Calculated properties

| Formula | Case | Functional | Remark | (+1/0) charge transition level above the a-InGaZnO4 VBM [eV] |
|---|---|---|---|---|
| near-interface N_O with added H in a-SiO2/a-InGaZnO4 (model 2) | 3.5 Å deep in a-InGaZnO4, measured from interface 2 | HSE06 | one site in one model; a metastable level; the glass itself may hold the carrier; the passivant doesn't stay bonded at the defect; this method missed its lab check | 0.90 |